When Mg-substituted polar orthorhombic Hf₀.₂₅Zr₀.₇₅O₂ with Mg on 3.12% of cation sites and 1.56% of the O sites vacant to compensate it (stress-free, one quasi-random Zr24Hf7MgO63 cell) is calculated with r²SCAN+rVV10, the mean Born effective charge on Mg atoms is 2.27 e, the mean Born effective charge on Zr atoms is 5.31 e, the mean Born effective charge on Hf atoms is 5.25 e and the mean Born effective charge on O atoms is -2.64 e.